LC-ωPBE-D3(BJ)/SMD//B3LYP-D4 gives the aqueous cleavage of the Si-P bond of SiF3-PH2 (a cluster model of phosphorus-doped silicon) by HF2⁻ (3 further explicit waters, etchant at 1 mol/L, associative path) (remark: this method missed its lab check) a ΔG of the reactant complex vs. separated reactants (25 °C) of 34.6 kJ mol⁻¹, a ΔG for forming the first intermediate, an adduct, from the separate reactants at 25 °C of -12.7 kJ mol⁻¹, a G_rel of the second TS (H transfer and Si–F bond formation, 25 °C, zero at the isolated reactants) of 11.1 kJ mol⁻¹, a ΔG(IM2) relative to isolated reactants (adduct, T = 25 °C) of -8.1 kJ mol⁻¹, a free energy of the third transition state (2 hydrogen transfers) relative to the isolated reactants at 25 °C of -4.8 kJ mol⁻¹ and a free energy of adduct intermediate IM3 with respect to the isolated reactants at 25 °C of -94.8 kJ mol⁻¹.

RPBE//rev-vdW-DF2 predicts that CH3CH(CH3)NH(ads) → CH3CH(CH3)N(ads) + H(ads) on Al/Cu-terminated η2-CuAl(001) in the b < c < a axis setting (remark: not checked against measurements) has a reaction energy at infinite separation of the adsorbed species of 0.93 eV.

HSE06 on r²SCAN+rVV10 geometries gives tetragonal P42/nmc HfO2 with Tm substituting 12.5% of the cation sites and charge-compensating vacancies on 3.12% of the O sites (stress-free, one quasi-random Hf28Tm4O62 cell) (remark: the same calculation in r2SCAN+rVV10 missed its lab check; the tetragonal cell is distorted, and is tetragonal only on average) a ΔE relative to the polar Pca2_1 phase of -8.8 meV per formula unit.

harmonic transition-state theory on RPBE//rev-vdW-DF2 predicts that the reaction Ir(EtCp)(cod)* + O* → Ir(EtCp)* + cyclo[CH(O)CH2CH2CHCHCH2CH2CH]* on Ir(211) (cod: 1,5-cyclooctadiene) (remark: an adsorbate's ring lies on the surface, and has nearly left its metal; the barrier may be far too high, as the path may not begin at the reactant's lowest pose; only an estimate, as no saddle converged) has a log10 k_fwd (s⁻¹ per site, unit coverages) at 200 °C of -13.1, a log10 k_fwd (s⁻¹ per site, unit coverages) at 300 °C of -8.2, a log10 k_fwd (s⁻¹ per site, unit coverages) at 400 °C of -4.8 and a log10 of the reverse rate constant in s⁻¹ at 300 °C, per site at unit coverages of -19.7.

HSE06 on r²SCAN geometries predicts that an O atom (bonded to 1 In, 1 Ga and 1 Zn; 1.72 Å from the defect) at an O vacancy holding two H (charge +2; as one H on metal and a hydroxyl; the missing O was bonded to 1 In and 2 Zn; nearest metals Zn at 1.9 Å, Zn at 2.0 Å, In at 2.1 Å, In at 3.3 Å and Ga at 3.4 Å) in In-Ga-Zn oxide (amorphous, 3:1:2 metal atomic ratio) (remark: such values missed their lab check; a learned potential made the glass; the sign means little, as η is near 1) has a ¹⁷O NMR quadrupolar coupling parameter C_Q of 4.31 MHz.

r²SCAN molecular dynamics gives the N primary knock-on atom (PKA) in GaN (gallium nitride) (space group P63mc, #186) (wurtzite structure, bonded to 4 Ga, 192-atom cell at 0 K, kicked along [-0.79 -0.21 1 -0.34], 40° from pointing at a bonded neighbour, on a line that passes 1.2 Å from the Ga atom 1.5 Å ahead) (remark: not checked against measurements) an E_stored (relaxed defects, E_PKA = 42.8 eV) of 8.05 eV.

rev-vdW-DF2 gives SiH2CH3 on the Si-terminated (110) surface of Mo3Si precovered with 5.9 I/nm² (1.35 nm² cell) a shortest bond from adsorbate Si to surface Si of 2.39 Å, a shortest Si–Mo bond length between adsorbate and surface of 2.50 Å, a shortest H–Mo bond length between adsorbate and surface of 1.78 Å, a r(C–H) within the adsorbate of 1.10 Å, a r(C–Si) within the adsorbate of 1.86 Å and a longest intra-adsorbate Si-H bond length of 1.82 Å.

r²SCAN ΔSCF on HSE06 geometries gives a Ga atom (bonded to 3 N at 1.93 to 2.00 Å and 1 O at 2.10 Å; 0.0 Å from the defect's centre; 0.7 Å into the Al0.25Ga0.75N from the interface at the metal face (0001) of Al0.25Ga0.75N) at a Ga dangling bond (backed by three N) (charge +1; 0.7 Å into the Al0.25Ga0.75N from the interface at the metal face (0001) of Al0.25Ga0.75N) in a stack of polar-oriented Al0.25Ga0.75N with SiO2 overlayers (remark: atoms' shifts narrowly missed their lab check; one small model of the interface) a Ga 2p binding energy shift with respect to the same atom without the defect of 1.51 eV.

PBEsol gives adsorbed atomic H on the (111) surface of Co (space group Fm-3m) (unreconstructed, with the B step (close-packed, with a triangular microfacet), on the vicinal (332) surface with terraces 11.3 Å wide, one H per 7.3 Å of step, with H in the terrace's middle, in an fcc hollow, bonded to 3 Co of the terrace) (remark: not checked against measurements) an E − E(most stable terrace site) of 0.00 eV.

r2SCAN gives the H interstitial paired with a N dopant on an O site (H(i)–N(O)) in quartz-type germanium dioxide (charge 0) (remark: such values missed their lab check) an initial-state Ge 2p core-level binding-energy shift relative to the perfect crystal, averaged over 2 atoms 2.0 Å from the defect center of -0.15 eV, an O 1s binding energy shift from the defect-free crystal in the initial-state approximation, for one atom 2.7 Å from the defect centre (lower value of 2 site types at this distance) of -0.12 eV, an initial-state O 1s core-level binding energy shift relative to the pristine crystal for an atom 2.7 Å from the defect center (higher value of 2 inequivalent site types at that distance) of 0.18 eV, an O 1s binding energy shift relative to defect-free bulk in the initial-state approximation (single atom 2.9 Å from the defect centre) of -0.14 eV, an O 1s binding energy shift relative to defect-free bulk in the initial-state approximation (single atom 3.0 Å from the defect centre) of 0.00 eV and an O 1s binding energy shift from the defect-free crystal in the initial-state approximation, for one atom 3.1 Å from the defect centre (lower value of 2 site types at this distance) of -0.17 eV.

RPBE//rev-vdW-DF2 predicts that Al(CH3CH(CH2)CH3)3* -> Al(CH3CH(CH2)CH3)2* + CH3CH(CH2)CH3* on Al/Sc-terminated Al3Sc(111) with 3.4×10¹⁴ N(CH3)2 cm⁻² preadsorbed (2.03 nm² cell) (remark: the layer rearranges into a higher form than its reference, and a lower one may exist; the barrier may be far too high, as the top wasn't joined to the reactant; getting through the layer probably has a higher barrier; no saddle, as the path falls straight to the products) has an E_max of the proposed path vs. gas-phase reactant of 3.47 eV.

RPBE + harmonic transition-state theory on rescaled rev-vdW-DF2 geometries and vibrations gives inward diffusion of H at the Mo(100) surface (the most weakly bound atom of an adsorbed layer of 10.1 H atoms/nm² (8 per cell), with the others left on the surface, from its most stable site up to 2.15 Å deep to that 2.15 to 4.3 Å deep, no tunneling) (remark: not checked against measurements) a log10 k (k in s⁻¹) at 200 °C of 8.9, a log10 k (k in s⁻¹) at 300 °C of 9.7 and a log10 k (k in s⁻¹) at 400 °C of 10.2.

r²SCAN+rVV10//rev-vdW-DF2 predicts that the reaction SiH3N(CH3)2* → N(CH3)2* + SiH3* on Si-terminated PtSi(011) (axes b < a < c) precovered with 3.8 CH2CHCH2 per nm² (1.58 nm² cell) (remark: the same calculation in rev-vdW-DF2 missed its lab check on clean surfaces' barriers) has a transition-state energy relative to the adsorbed reactant of 0.26 eV.

rev-vdW-DF2 predicts that the surface reaction CHCHCCH(ads) + O(ads) → CHCCHC(ads) + OH(ads) on Rh(100) has a d(C–H) at the transition state for the bond being cleaved of 1.40 Å, a forming H-O bond distance at the TS of 1.32 Å, a ν_imag of the transition state (magnitude, slab frozen) of 1714 cm⁻¹, a Q_ads^TS (Bader, net) of -1.15 e and a ZPVE correction to the forward barrier height of -0.14 eV.

r2SCAN predicts that BAs (boron arsenide) (space group F-43m, #216) (in hydrostatic tension) has a shortest interatomic distance d(B–As) at the highest stress for pairs that were neighbours before straining of 2.4 Å and a length of the longest original B–As bond at the stress maximum of 2.40 Å.

r2SCAN gives a Ga atom (bonded to 4 O; 3.17 Å from the defect) at an O vacancy with one H 3.1 Å away (charge -1; as H on metal; the missing O was bonded to 2 Ga and 1 Zn; the metals nearest to the vacant site are In at 1.8 Å, Zn at 2.1 Å, Ga at 2.7 Å, In at 3.0 Å and Ga at 3.1 Å) in In-Ga-Zn oxide (amorphous, 1:1:2 metal atomic ratio) (remark: such values missed their lab check; a learned potential made the glass; it may ionize in a larger cell; metals trap two of the electrons, and in HSE06 such forms are almost never as stable as charge +1) a ⁷¹Ga quadrupolar coupling constant C_Q of -12.2 MHz and an electric-field-gradient (EFG) asymmetry η of 0.25.